Computed values

According to HISS, an O vacancy with added 2 H near the interface of amorphous HfO2 on amorphous In2O3 (0.0 Å into the amorphous HfO2 from interface 1) (remark: one site in one model; the glass itself may hold the carrier; the passivant doesn't stay bonded at the defect; a nearby site is lower; a lower state of another sort isn't counted; its depth differs with its charge; the same calculation in HSE06 missed its lab check) has an E(+4/+2) − EV, with EV of amorphous In2O3 of 2.90 eV.